With r²SCAN, we obtain for orthorhombic InGaAl2P4 [Amm2, #38] (biaxial ε∥ = +0.5%, (001) plane) an energy relative to the unstrained cell of 0.417 meV/atom and a mean in-plane stress, positive in tension of 0.637 GPa.